DFT results

Task: estimate the HSE06 result for an N dangling bond (backed by two Si) with added H near the interface of SiO2 on Si3N4 (model 2) (5.1 Å into the amorphous Si3N4 from interface 1) (remark: one site in one model; shallow levels aren't counted; a lower structure may be missing).
Answer: stable charge across the gap of amorphous Si3N4 0.00 e